Computed values

| crystal | system | functional | remark | mean adsorption energy per F atom, F taken from gaseous HF minus ½ H2, negative if exothermic [eV] |
|---|---|---|---|---|
| adsorbed layer of atomic fluorine on the Sc-terminated ScSi(010) surface | axes c < a < b, 10.3 F atoms/nm² | BEEF-vdW on rescaled rev-vdW-DF2 geometries | the same calculation in rev-vdW-DF2 missed its lab check on pure metals | -2.02 |